Calculated properties

* Bi2Se3 on SnS2: r²SCAN+rVV10 interface binding energy 12.8 meV/Å^2, interlayer distance 3.38 Å, interfacial dipole step ΔV -0.0142 eV
* Ca2ZnN2(001) covered by TaC(100): r²SCAN+rVV10 (remark: this method failed a lab check: work of separation) work of separation per unit area 0.996 J/m²